DFT results

r2SCAN+rVV10 run on a free-standing (001) film of 8 cation layers cut from polar orthorhombic (Pca21) Hf0.5Zr0.5O2, polar axis c, Hf and Zr in alternate planes, with 2 H2O taken up on each face and 1 × (H⁺ taken off on the positive face and H⁺ added on the negative face) per 26 Å² cell (remark: not checked against measurements; rough, as the bare film leaves this phase) finished: reaction energy ΔE_rxn for H2O uptake (per cell, bare-film reference, negative if downhill) = -7.308 eV
HSE06 on r2SCAN+rVV10 geometries run on a free-standing (001) film of 4 cation layers cut from polar orthorhombic (Pca21) HfO2, polar axis c, with 1 × (F⁻ added on the positive face and O replaced by F on the negative face) per 26 Å² cell (remark: not checked against measurements; rough, as the bare film leaves this phase) finished: per-pair energy of placing charges on the bare film's surfaces by reaction with HF and elimination of H2O (negative means energetically favourable) = -1.226 eV
r2SCAN on r2SCAN+rVV10 geometries run on Pca2_1 ZrO2 (001) slab in vacuum (2 cation layers), c as polar axis, both surfaces F-substituted, each with 2 × (2 F for one O) per 27 Å², P+ and P− faces as cut (remark: not checked against measurements; the film left that phase as it relaxed, and what it became depends on the search; rough, as the bare film leaves this phase) finished: E_sub per substitution of 2 F for one O on the pristine slab, using HF and producing H2O (negative when energetically favoured) = -2.407 eV